First-principles data

When Fe vacancy in FeSi2 in Cmce (site 8f at 0 0.19 0.19) is calculated with r2SCAN with HSE06 band edges (remark: further charges may be stable), the N_unpaired (q = +2) is 0.00, the N_unpaired (q = +1) is 1, the N_unpaired (q = 0) is 0.00, the N_unpaired (q = -1) is 1 and the N_unpaired (q = -2) is 0.00.
We ran r2SCAN with HSE06 band edges on the point defect Va_Sb in PtFeTi₂Sb₂ in I-42d, No. 122 and found that its N_unpaired (q = +2) is 1, its N_unpaired (q = +1) is 0.00, its N_unpaired (q = 0) is 1, its N_unpaired (q = -1) is 2, its N_unpaired (q = -2) is 3 and its N_unpaired (q = -3) is 2.
We ran r2SCAN+rVV10 with HSE06 band edges on Ba vacancy in Ba3P2Se8 in P21/c (site 4e at 0.42 0.52 0.33) (remark: further charges may be stable) and found that its N_unpaired (q = +2) is 0.00, its N_unpaired (q = 0) is 0.00, its N_unpaired (q = -1) is 1 and its N_unpaired (q = -2) is 0.00.
We ran r2SCAN with HSE06 band edges on the point defect P_Si in Y₂BaSi₂O₇F₂ in P-1, No. 2 (on the 2i (0.37, 0.75, 0.57) site) and found that its N_unpaired (q = +1) is 0.00, its N_unpaired (q = 0) is 1, its N_unpaired (q = -1) is 0.00 and its N_unpaired (q = -3) is 0.00.
When the point defect Te_I in Bi₂DyO₄I in P4/mmm, No. 123 is calculated with r2SCAN with HSE06 band edges, the N_unpaired (q = +1) is 0.00, the N_unpaired (q = 0) is 1 and the N_unpaired (q = -1) is 0.00.
When P vacancy in CdInPS in R3m is calculated with r2SCAN+rVV10 with HSE06 band edges (remark: further charges may be stable), the N_unpaired (q = +3) is 0.00, the N_unpaired (q = +1) is 0.00, the N_unpaired (q = 0) is 1 and the N_unpaired (q = -1) is 0.00.
We ran r2SCAN with HSE06 band edges on the point defect C_O in 3R-ScAgO₂ and found that its N_unpaired (q = +4) is 0.00, its N_unpaired (q = +3) is 1, its N_unpaired (q = +2) is 0.00, its N_unpaired (q = 0) is 2, its N_unpaired (q = -1) is 1 and its N_unpaired (q = -2) is 0.00.
We ran r2SCAN with HSE06 band edges on Bi vacancy in Ag3BiCd2O6 in C2/m and found that its N_unpaired (q = +1) is 0.00 and its N_unpaired (q = 0) is 1.
We ran r2SCAN with HSE06 band edges on the point defect N_Se in RhSbSe in P2₁3, No. 198 and found that its N_unpaired (q = +1) is 0.00, its N_unpaired (q = 0) is 1 and its N_unpaired (q = -1) is 0.00.
We ran r2SCAN+rVV10 with HSE06 band edges on O vacancy in PtO2N2 in R-3m and found that its N_unpaired (q = 0) is 0.00, its N_unpaired (q = -1) is 1 and its N_unpaired (q = -2) is 2.
We ran r2SCAN with HSE06 band edges on the point defect Be_B in Mg₃B₂O₆ in Pnnm, No. 58 and found that its N_unpaired (q = +1) is 0.00, its N_unpaired (q = 0) is 1 and its N_unpaired (q = -1) is 0.00.
When N on O's site in BaGa2Si2O8 in C2/c (site 8f at 0.14 0.12 0.73) is calculated with r2SCAN with HSE06 band edges, the N_unpaired (q = +1) is 2, the N_unpaired (q = 0) is 1 and the N_unpaired (q = -1) is 0.00.